Q: What does r2SCAN give for AlN (P63mc) with Te on 1.39% of the N sites (6.7×10²⁰ cm⁻³) (periodic array of neutral dopants, at the undoped r2SCAN lattice, site symmetry m, no spin-orbit coupling) (remark: not checked against measurements)?
A: The mag. moment/dopant is 1 Bohr magnetons, the local magnetic moment of Te is 0.00 Bohr magnetons and the local magnetic moment on the neighbors of Te is 0.14 Bohr magnetons.

Task: estimate the LAK on r2SCAN geometries result for Ce-doped MgZnO₂ (Pmc2₁) with 3.12% of the Mg sites replaced by Ce (6.6×10²⁰ cm⁻³) (atomically ordered alloy, neutral dopants on a regular lattice, r2SCAN cell of the dopant-free crystal, SOC off) (remark: not checked against measurements).
Answer: mag. moment/dopant 1.01 Bohr magnetons, local magnetic moment of Ce 1.00 Bohr magnetons and local magnetic moment on the neighbors of Ce -0.04 Bohr magnetons

Q: What does TASK on r2SCAN geometries give for cubic In₂O₃ (space group Ia-3) in which Ce replaces 3.12% of the In atoms (9.5×10²⁰ cm⁻³) (periodic neutral impurity centers of point group 2, first coordination shell of 6 O, pristine r2SCAN lattice vectors, non-SOC calculation) (remark: not checked against measurements; another form is close in energy, and other methods may prefer it; dopant states pin the Fermi level, so the carrier count is an estimate)?
A: The mag. moment/dopant is 0.58 Bohr magnetons, the local magnetic moment of Ce is 0.58 Bohr magnetons and the local magnetic moment on the neighbors of Ce is -0.05 Bohr magnetons.

Task: estimate the LAK on r2SCAN geometries result for ZnSe (F-43m) with Cu on 3.12% of the Zn sites (6.9×10²⁰ cm⁻³) (periodic array of neutral dopants, at the undoped r2SCAN lattice, no spin-orbit coupling) (remark: not checked against measurements; its carriers are neither clearly free nor bound).
Answer: mag. moment/dopant 0.98 Bohr magnetons, local magnetic moment of Cu 0.30 Bohr magnetons and local magnetic moment on the neighbors of Cu 0.24 Bohr magnetons

Task: estimate the LAK on r2SCAN geometries result for SiGe:V (F-43m, [V] = 1.5×10²¹ cm⁻³, 6.25% of the Ge sublattice) (atomically ordered alloy, neutral dopants on a regular lattice, r2SCAN cell of the dopant-free crystal, SOC off) (remark: not checked against measurements).
Answer: mag. moment/dopant 2.45 Bohr magnetons, local magnetic moment of V 2.06 Bohr magnetons and local magnetic moment on the neighbors of V -0.08 Bohr magnetons

Q: What does HSE06 on r2SCAN+rVV10 geometries give for HfS₂ (P-3m1) with 11.1% Re substitution for Hf (1.7×10²¹ cm⁻³) (bulk layered material, ordered neutral dopants, lattice constants fixed at pristine r2SCAN+rVV10 values, SOC neglected) (remark: not checked against measurements)?
A: The mag. moment/dopant is 3 Bohr magnetons, the local magnetic moment of Re is 2.23 Bohr magnetons and the local magnetic moment on the neighbors of Re is 0.18 Bohr magnetons.

Q: What does TASK on r2SCAN geometries give for Si3Ge (P-4m2) with V on 2.08% of the Si sites (7.5×10²⁰ cm⁻³) (ordered alloy, periodic array of neutral dopants, site beside 2 Si and 2 Ge, at the undoped r2SCAN lattice, site symmetry mm2, no spin-orbit coupling) (remark: not checked against measurements; another form is close in energy, and other methods may prefer it)?
A: The mag. moment/dopant is 1.14 Bohr magnetons, the local magnetic moment of V is 1.68 Bohr magnetons and the local magnetic moment on the neighbors of V is -0.29 Bohr magnetons.

Task: estimate the TASK on r2SCAN geometries result for Cd-substituted 4H-SiC (P63mc, 6.25% of Si atoms replaced, dopant density 3.0×10²¹ cm⁻³) (neutral dopants periodically arranged on hexagonal sites (4 C neighbors, symmetry 3m), undoped lattice constants from r2SCAN, SOC omitted) (remark: not checked against measurements; another form is close in energy, and other methods may prefer it).
Answer: mag. moment/dopant 0.30 Bohr magnetons, local magnetic moment of Cd 0.04 Bohr magnetons and local magnetic moment on the neighbors of Cd 0.16 Bohr magnetons

Task: estimate the LAK on r2SCAN+rVV10 geometries result for 2H-MoS₂ (P63/mmc) doped on the S site to Sb/(Sb + S) = 6.25% (2.3×10²¹ cm⁻³) (bulk layered material, ordered neutral dopants, lattice constants fixed at pristine r2SCAN+rVV10 values, SOC neglected) (remark: not checked against measurements; its carriers are neither clearly free nor bound).
Answer: mag. moment/dopant 0.80 Bohr magnetons, local magnetic moment of Sb 0.18 Bohr magnetons and local magnetic moment on the neighbors of Sb 0.24 Bohr magnetons

Task: estimate the HSE06 on r2SCAN geometries result for c-Si (Fd-3m) containing 1.5×10²¹ Mn atoms per cm³ on lattice sites (3.12 at.%) (periodic dopants in the neutral charge state, lattice vectors of the r2SCAN-relaxed undoped host, spin-orbit effects omitted) (remark: not checked against measurements; unreliable, as the coarse k-mesh may polarize the carriers falsely; its carriers are neither clearly free nor bound).
Answer: mag. moment/dopant 3 Bohr magnetons, local magnetic moment of Mn 3.86 Bohr magnetons and local magnetic moment on the neighbors of Mn -0.44 Bohr magnetons

Q: What does TASK on r2SCAN geometries give for bulk AlAs (F-43m) in which 1.56% of the arsenic sites are occupied by germanium (impurity density 3.4×10²⁰ cm⁻³) (periodic dopants in the neutral charge state, lattice vectors of the r2SCAN-relaxed undoped host, spin-orbit effects omitted) (remark: not checked against measurements; its carriers are neither clearly free nor bound)?
A: The mag. moment/dopant is 0.44 Bohr magnetons, the local magnetic moment of Ge is 0.06 Bohr magnetons and the local magnetic moment on the neighbors of Ge is 0.03 Bohr magnetons.

Task: estimate the LAK on r2SCAN geometries result for manganese-doped silicon (Fd-3m) with a substitutional dopant concentration of 7.7×10²⁰ cm⁻³ (1.56 at.%) (periodic dopant array, charge state q = 0, cell fixed to the undoped r2SCAN lattice, local symmetry -43m, no SOC) (remark: not checked against measurements).
Answer: mag. moment/dopant 3 Bohr magnetons, local magnetic moment of Mn 3.58 Bohr magnetons and local magnetic moment on the neighbors of Mn -0.36 Bohr magnetons

Q: What does LAK on r2SCAN geometries give for bulk AlP (F-43m) in which 1.56% of the phosphorus sites are occupied by germanium (impurity density 3.8×10²⁰ cm⁻³) (periodic dopant array, charge state q = 0, cell fixed to the undoped r2SCAN lattice, local symmetry 3m, no SOC) (remark: not checked against measurements; another form is close in energy, and other methods may prefer it)?
A: The mag. moment/dopant is 1 Bohr magnetons, the local magnetic moment of Ge is 0.23 Bohr magnetons and the local magnetic moment on the neighbors of Ge is 0.09 Bohr magnetons.

Q: What does LAK on r2SCAN geometries give for InAlP₂ (space group P-4m2) with 12.5% of the In atoms replaced by Sn (1.4×10²¹ cm⁻³) (atomically ordered alloy, neutral dopants on a regular lattice, r2SCAN cell of the dopant-free crystal, SOC off) (remark: not checked against measurements; its carriers are neither clearly free nor bound)?
A: The mag. moment/dopant is 0.81 Bohr magnetons, the local magnetic moment of Sn is 0.13 Bohr magnetons and the local magnetic moment on the neighbors of Sn is 0.22 Bohr magnetons.

Q: What does r2SCAN give for substitutionally Ce-doped MgZnO₂ (Pmc21, 6.25% of Mg sites, 1.3×10²¹ cm⁻³) (atomically ordered alloy, neutral dopants on a regular lattice, r2SCAN cell of the dopant-free crystal, SOC off) (remark: not checked against measurements; dopant states pin the Fermi level, so the carrier count is an estimate)?
A: The mag. moment/dopant is 1.01 Bohr magnetons, the local magnetic moment of Ce is 0.89 Bohr magnetons and the local magnetic moment on the neighbors of Ce is -0.03 Bohr magnetons.

Q: What does r2SCAN give for 3C-SiC (F-43m) with Cd on 3.12% of the Si sites (1.5×10²¹ cm⁻³) (periodic array of neutral dopants, at the undoped r2SCAN lattice, no spin-orbit coupling) (remark: not checked against measurements)?
A: The mag. moment/dopant is 2 Bohr magnetons, the local magnetic moment of Cd is 0.19 Bohr magnetons and the local magnetic moment on the neighbors of Cd is 0.67 Bohr magnetons.

Q: What does r2SCAN on r2SCAN+rVV10 geometries give for Ge-doped γ-InSe (space group R3m), 2% Ge on the In sublattice, 3.4×10²⁰ cm⁻³ (bulk, neutral dopants in a periodic supercell, site with 3 Se and 1 In neighbors above the layer midplane (along z), pristine r2SCAN+rVV10 lattice constants, 3m site symmetry, SOC neglected) (remark: not checked against measurements; another form is close in energy, and other methods may prefer it; its carriers are neither clearly free nor bound)?
A: The mag. moment/dopant is 0.94 Bohr magnetons, the local magnetic moment of Ge is 0.13 Bohr magnetons and the local magnetic moment on the neighbors of Ge is 0.33 Bohr magnetons.

Q: What does r2SCAN give for GaN (P63mc) at a doping level of 2.7×10²¹ cm⁻³ (6.25% substitution of Ga by Ti) (q = 0 dopants in a periodic supercell, undoped-host r2SCAN lattice parameters, site symmetry Cs, scalar-relativistic) (remark: not checked against measurements; another form is close in energy, and other methods may prefer it; dopant states pin the Fermi level, so the carrier count is an estimate)?
A: The mag. moment/dopant is 0.86 Bohr magnetons, the local magnetic moment of Ti is 0.71 Bohr magnetons and the local magnetic moment on the neighbors of Ti is -0.04 Bohr magnetons.